PBEsol gives BeMoO4 (F-43m) a low-frequency dielectric constant of 4.4. PBEsol predicts that Al3PAs2 (I-4m2) has a low-frequency dielectric constant of 11.2. PBEsol predicts that InBN2 (P-4m2) (remark: doubtful) has a low-frequency dielectric constant of 17.8. PBEsol gives Na5LiS3 (Imm2) a low-frequency dielectric constant of 8.3. PBEsol gives half-Heusler TiCoSb ((001) in-plane biaxial strain of +2.4%, no out-of-plane cell relaxation) a low-frequency dielectric constant of 32.9. PBEsol gives Ca2AsCl (R-3m) a low-frequency dielectric constant of 15.5. PBEsol predicts that Sr2MoWO8 (I-4) has a low-frequency dielectric constant of 9.6. PBEsol gives SrMg2As2 (P-3m1) a low-frequency dielectric constant of 15.0. PBEsol gives AlBPSb (P3m1) (remark: doubtful) a low-frequency dielectric constant of 11.7. PBEsol predicts that Li2CP2 (I4/mmm) (remark: doubtful) has a low-frequency dielectric constant of 14.1. PBEsol gives half-Heusler HfPtGe (F-43m) (remark: doubtful) a low-frequency dielectric constant of 20.3. PBEsol gives rock-salt SrS (Fm-3m) (+1.5% biaxial strain in the (111) plane) a low-frequency dielectric constant of 11.9. Measurements on unstrained SrS (Fm-3m) find a static permittivity of 9.4. PBEsol predicts that antifluorite Na2S (Fm-3m) has a low-frequency dielectric constant of 6.8. Experimentally, Na2S (Fm-3m) has a static permittivity of 5. LDA predicts that rock-salt MgSe has a low-frequency dielectric constant of 16.9. PBEsol predicts that Al4As3P (P-43m) (remark: doubtful) has a low-frequency dielectric constant of 11.3. PBEsol gives Al4SbAs3 (P-43m) (remark: doubtful) a low-frequency dielectric constant of 12.4.